First-principles data

Zn4As2IBr (I-4), (100) biaxial strain, ε_∥ = +1.6%, ε_⊥ = 0 by r²SCAN => average nearest-neighbor distance 2.499 Å, minimum distance from I to its nearest neighbors 2.881 Å, distance from iodine to the furthest atom in its first coordination sphere 2.886 Å
BaGd2O3 (C2/m) by optPBE-vdW => density of electronic states g(E) within roughly 0.4 eV on either side of the Fermi level 1.036 states/eV per atom, largest on-site spin moment 6.673 Bohr magnetons
TiMo7 (P4/mmm) by HSE => E_f -0.08 eV/atom
Ru3ZnSi2 (P4/mmm) by GGA-PBEsol => E_f -0.52 eV/atom
LaAu2B2C (I4/mmm) by LDA => density of electronic states g(E) within roughly 0.2 eV on either side of the Fermi level 0.290 states/eV per atom
Ba2ZrSnO6 (Fm-3m), at 3 GPa by GGA-PBEsol => lowest Γ-point phonon frequency excluding acoustic modes (imaginary reported as negative) 19.19 1/cm, orientationally averaged electronic relative permittivity ε_r,∞ 4.667, directionally averaged long-wavelength refractive index 2.160, double refraction (n_e − n_o) 0.000
Mg4P6Sb12S (I-43m) by MACE-MPA-0 (machine-learned potential) (remark: without LO-TO splitting) => top zone-centre optical mode 359 1/cm
PtTiTe3S (P3m1) by LDA (remark: doubtful: it includes the strain energy of another functional's geometry) => E_f -0.62 eV/atom
MnNiAl2 (Cmmm) by r²SCAN => theoretical bandgap energy 0.00 eV
cubic antiperovskite Sr3SiO (Pm-3m) by r²SCAN+D3(BJ) => E_f -1.51 eV/atom
Pb3SnS3Se (R3m) by GGA-PBEsol => E_f -0.53 eV/atom
Zn2GeO4 (I-42d), at 9 gigapascals by r²SCAN => lowest Γ-point phonon frequency excluding acoustic modes (imaginary reported as negative) 73.09 1/cm, orientationally averaged electronic relative permittivity ε_r,∞ 3.597, directionally averaged long-wavelength refractive index 1.897, double refraction (n_e − n_o) -0.021 [experiment: Zn2GeO4 (R-3) at ambient pressure: refractive index 1.769 (at 589 nm, middle principal value)]